crystal, symmetry, system, functional, remark, result, experiment
Sr3Ga4O9, P-1, "interstitial H, in the growth that favours it most", r2SCAN with HSE06 band edges, -, ΔH_f (E_F = E_VBM + E_g/2) 0.29 eV, -
rock-salt ZnO, Fm-3m, "(100) surface, ending in ZnO over ZnO, from the bulk band edges", HSE06, -, ionisation energy 6.02 eV, "ZnO (P63mc): ionisation energy 7.7 eV (hole-blocking layer, quoted as HOMO level)"
caesium difluorophosphate (CsPO2F2), Pnma, "(F_O + O_F) defect complex, charge: 0", r²SCAN, -, total energy change on exchanging the positions of two nearby atoms 0.12 eV, -
rubidium tetrabromoaurate(III) (RbAuBr4), P21/c, "O_{Br}, atomic position 4e: 0.46, 0.7, 0.33", r2SCAN+rVV10 with HSE06 band edges, -, (+/0) CTL above the VBM 1.23 eV; (+/0) CTL below the CBM 1.20 eV; (0/−) CTL above the VBM 1.79 eV; (0/−) CTL below the CBM 0.65 eV, -
K4Mo2O6S2·3H2O(110) surface, C2/c, "H-terminated, with O beneath", r²SCAN, -, surface formation energy 0.24 J/m2, -
diamond-cubic Ge, Fd-3m, B on Ge's site next to interstitial F, HSE06, shallow levels aren't counted, highest stable charge state 0 e; lowest stable charge state -2 e, -
Al2Pt3Sr, P6/mmm, "V_{Al}^{0}, aluminum-rich environment", r²SCAN, -, unrelaxed E_form 2.61 eV; total magnetic moment change ΔM 0.0 μB, -
V3TiN4, Pm-3m, dilute Co dopant, r²SCAN, it replaces V; with a chemical potential of -1.68 eV for the replaced atom, dissolution energy from the elemental solute 1.00 eV, -